Simulation summary

Calculations on Ni on La's site in hexagonal La2O3 [P-3m1] (net spin 2 μB at charge -1 and 1 μB at charge -2, in a metastable form at charge -2) with DD-r²SCAN (remark: it has rearranged away from the named sites) yield a transition level above valence band (-1/-2) of 4.44 eV and a transition level below conduction band (-1/-2) of 1.60 eV.
With HSE, we obtain for a Si_{Y} center in cubic Y₂O₃ (6-coordinate Y site, mean Y–O bond length 2.28 Å, spin-only moments 1 μB (charge +2) and 0 μB (charge +1)) a mass-weighted displacement ΔQ between the charge states (+2/+1) of 2.75 amu^½ Å and a largest displacement of an atom between the charge states (+2/+1) of 0.16 Å.
Calculations on aqueous-phase acid hydrolysis by H₃O⁺ of the Si–O linkage in titanium silicate modeled as the cluster SiF₃-OTi(OH)₃ (3 additional explicit water molecules, 1 M etchant, associative mechanism) with r²SCAN-D4/SMD//B3LYP-D4 (remark: this method missed its lab check; includes the metal's uptake of water; the metal may hold too few waters; forms with a further bridge, which can be much lower, were left out) yield a Gibbs energy of the product complex relative to the separated reactants (25 °C) of 17.8 kJ/mol.
With HSE06 on r²SCAN geometries, we obtain for an H atom (of a hydroxyl; nearest O at 0.984 and 1.78 Å; its O has Zn at 1.99 Å (which has 5 O), In at 2.12 Å (5 O)) at interstitial H (charge -1; as a hydroxyl; nearest metals Zn at 2.4 Å, Ga at 2.6 Å, In at 2.7 Å, In at 2.8 Å and Ga at 3.0 Å) in a-InGaZnO (In:Ga:Zn = 2:3:1) (remark: such values missed their lab check, which had only other elements; a learned potential made the glass; it may ionize in a larger cell; metals trap two of the electrons, and in HSE06 such forms are almost never as stable as charge +1) a quadrupole coupling C_Q of ²H of 0.234 MHz and a field-gradient asymmetry η of 0.07.
Calculations on a C atom (bonded to 2 H and C, and to Ge of the surface; one of 2 alike) of intact adsorbed C2H4 on p(2×2) asymmetric-dimer reconstruction of clean Ge(100) (surface concentration Γ = 0.78 nm⁻²) with r²SCAN ΔSCF on r²SCAN+rVV10 geometries (remark: not checked against measurements) yield a core-level C 1s binding-energy shift (relative to C bonded to 2 H and C in gaseous C2H4) of -2.29 eV, an initial-state part of the C 1s shift (relative to C bonded to 2 H and C in gaseous C2H4) of 0.65 eV and a final-state (screening) part of the C 1s shift (relative to C bonded to 2 H and C in gaseous C2H4) of -2.94 eV.
Calculations on an O atom (bonded to 4 In; 3.13 Å from the defect) at an O vacancy holding two H (charge +2; as one H on metal and a hydroxyl; the missing O was bonded to 4 In; nearest metals In at 1.9 Å, In at 2.0 Å, In at 2.4 Å, In at 2.6 Å and In at 3.3 Å) in amorphous In-Zn oxide (In:Zn = 2:1) with HSE06 on r²SCAN geometries (remark: such values missed their lab check; a learned potential made the glass; includes a lasting rearrangement of the glass) yield a quadrupole coupling C_Q of ¹⁷O of 2.46 MHz.
With LC-ωPBE-D3(BJ)/SMD//B3LYP-D4, we obtain for the splitting of the silicon–nitrogen bond of SiF₂-NH in the SiF₂NH(SiH₂NH)₃ ring, a molecular model of silicon nitride, on reaction with HF in water (3 additional explicit water molecules, 1 M etchant, associative mechanism) (remark: this method missed its lab check; the change with temperature is unreliable; ωB97M-V's Si-N barriers are far below those from measured etch rates) a log10 of the Eyring rate per bond in s⁻¹ (80 °C, 1 mol/L of etchant) of 6.1.
Calculations on C on Si's site with added H near the interface of pseudomorphic Si0.75Ge0.25 on Si(001) (z = 3.4 Å into Si₀.₇₅Ge₀.₂₅, with z = 0 at interface 1) with HISS (remark: one site in one model; not checked against measurements) yield a binding energy (positive if bound) relative to a free H atom (charge 0 before and after) of 1.81 eV, a binding energy (positive if bound) relative to a free H atom (Fermi level at the VBM of Si0.75Ge0.25) of 1.85 eV, a binding energy (positive if bound) relative to a free H atom (Fermi level at mid-gap of Si0.75Ge0.25) of 1.81 eV and a binding energy (positive if bound) relative to a free H atom (Fermi level at the CBM of Si0.75Ge0.25) of 1.92 eV.
With r²SCAN+rVV10, we obtain for rutile TiO2 with 1 Er for Ti and 1 interstitial H in 16 formula units (lowest arrangement found, stress-free, space group P1, the ideal rutile cell's axes a ≤ b) (remark: not checked against measurements; the rutile cell can't hold a distortion that may lower it) a lattice constant a of 4.584 Å, a lattice constant b of 4.658 Å, a lattice constant c of 2.987 Å, a volume per formula unit of 31.89 Å³ and a largest deviation of a cell angle from 90° of 0.9 degrees.
Calculations on a Ni_{Ge} center in rutile GeO₂ [#136] (charge -2, spin 1, about D2h symmetry, nucleus: Ge with 6 O at 1.81 to 1.93 Å, 2.84 Å from the atom with the most spin, mean of 2 alike) with HSE (remark: the isotropic part lacks core polarization) yield a principal ⁷³Ge hyperfine value (smallest in size) of 2.15 MHz, a principal ⁷³Ge hyperfine value (middle in size) of 2.31 MHz and a principal ⁷³Ge hyperfine value (largest in size) of 2.47 MHz.
Calculations on a Zn atom (bonded to 4 O at 1.98 to 2.05 Å) (the higher in coupling of 2 such) in amorphous In-Zn oxide (In:Zn = 1:3) (defect-free, quenched sample 7) with r²SCAN with semicore states (remark: such values missed their lab check; a learned potential made the glass) yield a quadrupole coupling C_Q of ⁶⁷Zn of 32.1 MHz.
Calculations on atomic Al adsorbed on Al-terminated Ni2Al3(10-11) with optB88-vdW//rev-vdW-DF2 (remark: the same calculation in rev-vdW-DF2 missed its lab check) yield a formation energy (against Al(s)) of -0.17 eV.
Calculations on Pd migration by the vacancy mechanism in ZrC [Fm-3m] (on Zr's site, paired with a vacancy of Zr, rich limits set by the pure elements or spontaneous vacancies, ignoring other compounds) with optB86b-vdW on r²SCAN geometries (remark: the same calculation in r2SCAN missed its lab check; a lower path may be missing; diffusion in real samples may be far faster) yield an activation energy of diffusion with equilibrium vacancies (Zr-rich) of 9.54 eV and an activation energy of diffusion with equilibrium vacancies (C-rich) of 8.35 eV.
Calculations on polar orthorhombic (Pca21) Hf₀.₅Zr₀.₅O₂ with Mg on 6.25% of the cation sites and compensating vacancies on 3.12% of the O sites (+2% biaxially strained (111) film, disorder represented by a single Hf₁₅Zr₁₅Mg₂O₆₂ SQS, concerted polarization flip, polar and spacer layers exchanging roles) with r²SCAN+rVV10 (remark: this method missed its lab check; real films switch at far lower fields) yield an intrinsic coercive field from the path's steepest slope (forward) of 7.2 MV/cm and an intrinsic coercive field from the path's steepest slope (backward) of 5.4 MV/cm.
With r²SCAN, we obtain for an ordered alloy with Ti on 1 of 16 Mo sites in Mo [Im-3m] (neutral Mo15Ti cell of symmetry Pm-3m, in tension along [100], other stresses relaxed) (remark: not checked against measurements; earlier instabilities weren't tested) an ideal tensile strength (first peak of the true stress) of 31.4 GPa and an engineering tensile strain at the peak stress of 15 %.
Calculations on the surface reaction CH₃NCH₂_ads → CH₂NCH₂_ads + H_ads on single-crystal Pt(111) with optB88-vdW//rev-vdW-DF2 (remark: the same calculation in rev-vdW-DF2 missed its lab check) yield an activation barrier from the adsorbed reactant of 0.74 eV and an energy of the transition state relative to the gas-phase reactant of -0.81 eV.